DFT results

[r²SCAN] Si at the fcc Al Σ5 (310)[001] symmetric tilt GB, substitutional at an Al site 2.4 Å from the GB plane, one solute per 1.01 nm² (remark: this method missed its lab check): segregation energy from a substitutional site in bulk Al (negative if bound) = -0.11 eV
[ωB97X-D3(BJ)] gas-phase protolysis NiCp2 + N2H4 → Ni(NH2NH)Cp + CpH: activation entropy at 298 K and 1 bar (from separated reactants, triplet path) = -141.1 J/(mol K), zero-point contribution to the activation enthalpy (from separated reactants, triplet path) = -6.9 kJ/mol